Calculated properties

Cu6 Ga1 Sn1 [P-6m2, no. 187] by r2SCAN+rVV10 => electronic density of states near the Fermi level (within about 0.4 eV) 0.291 states/eV per atom
antiperovskite Mn3GaC [Pm-3m, no. 221] by DFT-r2SCAN (remark: doubtful: the k-mesh, or the interpolation on it, may be too coarse) => electronic density of states near the Fermi level (within about 0.4 eV) 0.486 states/eV per atom, spin polarisation of the electronic states near the Fermi level -31.66 %
TiIn [Imma] by DFT-r2SCAN => electronic density of states near the Fermi level (within about 0.4 eV) 0.737 states/eV per atom
Al4 Cu1 Ir1 [I422, no. 97] by DFT-PBE => electronic density of states near the Fermi level (within about 0.4 eV) 0.419 states/eV per atom
rocksalt hafnium nitride [Fm-3m, no. 225], Ta replacing Hf (TaHf), 1 out of 16 by vdW-DF-C09 (remark: doubtful) => electronic density of states near the Fermi level (within about 0.4 eV) 0.270 states/eV per atom
ordered Ta0.5Nb0.5C [R-3m, no. 166], neutral Nb vacancy (VNb), 32-atom supercell by DFT-PBE => electronic density of states near the Fermi level (within about 0.4 eV) 0.324 states/eV per atom
C1 Hf1 N1 Ti1 [P4/mmm, no. 123], at a (001) biaxial strain of -1%, indices referred to the ordered structure's axes by LAK => electronic density of states near the Fermi level (within about 0.4 eV) 0.247 states/eV per atom
Pt3CuAl4 [R3], neutral Al vacancy (next to 2 Cu and 5 Pt), 32-atom cell by r2SCAN+SOC (remark: doubtful) => electronic density of states near the Fermi level (within about 0.4 eV) 0.152 states/eV per atom
Ag3 Au3 In2 [P2, no. 3], neutral Ag-on-Au antisite defect (AgAu) (next to 6 Ag and 6 Au), 32-atom supercell by optB88-vdW => electronic density of states near the Fermi level (within about 0.4 eV) 0.296 states/eV per atom
vanadium [Im-3m, no. 229], neutral interstitial H atom (H_i), 32-atom supercell by DFT-PBE => electronic density of states near the Fermi level (within about 0.4 eV) 1.534 states/eV per atom
HfZrCN [R3m], neutral N vacancy, 28-atom cell by DFT-r2SCAN => electronic density of states near the Fermi level (within about 0.4 eV) 0.220 states/eV per atom
Ga2AsSb [R3m], P substituting for Sb (site 2 of 2), 1 in 8 by DFT-r2SCAN => electronic density of states near the Fermi level (within about 0.4 eV) 0.034 states/eV per atom